Computed values

Compound; Space group; Case; Method; Remark; Result
TiSi; No. 62; vacancy-mediated Co diffusion, substituting for Si, with an Si vacancy partner, cell setting b < c < a; PBEsol on r2SCAN geometries; not checked against measurements; vacancy–solute binding energy, positive for attraction 0.32 eV
CrF3(01-12) at its fivefold site; -; reaction Cr(hfac)2* + F* + Hhfac(g) → Cr(hfac)3* + HF(g) at a top Cr atom (originally bonded to 5 F), surface area of 1.27 nm² per cell; r2SCAN+rVV10; "not checked against measurements; a state may be metastable; crowded by its periodic images"; energy of reaction for ligand uptake 1.38 eV
adsorbed CH3CH2C on θ-CuAl2(101) with mixed Al/Cu termination; -; -; optB88-vdW//rev-vdW-DF2; the same calculation in rev-vdW-DF2 missed its lab check; formation energy relative to CH4(g) and H2(g) 2.88 eV
aluminum diffusion along the coincidence-site-lattice interface between rhodium (111) and nitrogen-terminated TiN(111); -; 16:13 supercell match, relative rotation 13.9°, with the strain (-0.4% and -0.4%) applied to TiN; RPBE; "the same calculation in r2SCAN missed its lab check; an idealized interface"; "Q along [-101] (formation + migration) 1.63 eV; Q along [1-21] (formation + migration) 1.63 eV; change in diffusion activation energy from bulk to boundary (direction of lowest activation energy) -1.58 eV; lowest grain-boundary diffusion activation energy relative to bulk, including the segregation energy -1.79 eV"
α-cristobalite SiO2(101) with 4.9 single silanols per nm²; -; "band of the Si-O stretch of OH bonded to Si (mixed with the motion of the slab's own bonds; 2 modes per cell) at the reacting site before the step O-HfI3* + H → O-HfI2* + HI (earlier: HfI4 binds at O-H and loses I as HI), 1.6 nm² cell"; rev-vdW-DF2; -; mean bond length ⟨r⟩ of the stretching bonds 1.640 Å
Si-Si bond cleavage in SiF3-SiH(SiH3)2 (a cluster model of silicon) by OH⁻ in aqueous solution; -; microsolvated by 3 extra waters, 1 mol/L etchant, associative route; LC-ωPBE-D3(BJ)/SMD//B3LYP-D4; this method missed its lab check; "Gibbs free energy of the first intermediate (adduct) relative to the separated reactants at 25 °C -71.3 kJ mol⁻¹; ΔG‡ of TS2 (Si–Si scission, 25 °C) measured from the separated reactants -0.4 kJ mol⁻¹; second-intermediate free energy referenced to the free reactants (bond broken, entering group bonded to the centre, 25 °C) -16.8 kJ mol⁻¹; G_rel of intermediate 3 (bond cleaved, new substituent on the central atom, 25 °C, zero at isolated reactants) -0.7 kJ mol⁻¹; product-complex free energy at 25 °C, referenced to the free reactants -158.7 kJ mol⁻¹"
GaN; -; complex formed by N-site As and N-site P, charge +1, spin 1/2, about C1 symmetry, nucleus: As with 4 Ga at 2.29 to 2.35 Å, part of the defect and with the most spin; r2SCAN on HSE06 geometries; -; "⁷⁵As nuclear quadrupole coupling constant 153 MHz; Voronoi spin population of the atom 0.283 electrons"
MgO; Fm-3m; Ga on Mg's site next to Na on Mg's site, charge -1, spin 1/2, about C2v symmetry, nucleus: Ga with 6 O at 2.08 to 2.29 Å, part of the defect and with the most spin; hybrid DFT (HSE06); "this charge is never the stable one; the isotropic part lacks core polarization"; "A_iso(⁶⁹Ga) 8075 MHz; axial hyperfine coupling constant b of ⁶⁹Ga (with A∥ = a + 2b) 5.55 MHz"
TaN; No. 189; vacancy-mediated Sc diffusion, replacing tantalum, with a tantalum-site vacancy as its partner; RPBE on r2SCAN geometries; "not checked against measurements; activation energies built on it missed their lab check"; "migration barrier within the (001) plane 3.67 eV; upper bound on the migration barrier for three-dimensional diffusion 3.84 eV; energy of the highest solute–vacancy exchange transition state above the lowest-energy solute–vacancy pair 2.33 eV"
ZrB2; P6/mmm; Mn migration by the interstitial mechanism; PBEsol on r2SCAN geometries; not checked against measurements; "migration barrier within the (001) plane 0.95 eV; 3D migration barrier 1.38 eV; energy cost of the true interstitial over the most stable form, where it replaces a host atom on its site 0.41 eV; interstitial migration energy E_m along a path that never takes a substitutional site 0.54 eV"
Si; -; complex formed by Te at a substitutional site and Zn at a substitutional site, energetically preferred configuration in each charge state; DD-r2SCAN; -; "relaxation volume in charge state 0 13.7 Å^3; slope of the defect formation energy versus biaxial strain in the (001) plane (tensile positive) for charge state 0 -107 meV/%; strain sensitivity of the defect formation energy under [110] uniaxial tensile stress, signed minimum over orientations (q = 0) -56 meV/%; strain sensitivity of the defect formation energy under [110] uniaxial tensile stress, signed maximum over orientations (q = 0) -45 meV/%"
zircon (ZrSiO4); -; complex formed by Zr-site La and a vacant O site, charge -2, spin 1/2, about Cs symmetry, nucleus: Zr with 7 O at 2.13 to 2.32 Å, with the most spin; PBEsol on HSE06 geometries; "hardly checked against measurements for such a metal; much of the isotropic part may be the PAW potential's error; the isotropic part is numerically unsure by about 3 MHz; the orbital term is left out, and may be large; the isotropic part lacks core polarization"; a_iso(⁹¹Zr) -16.9 MHz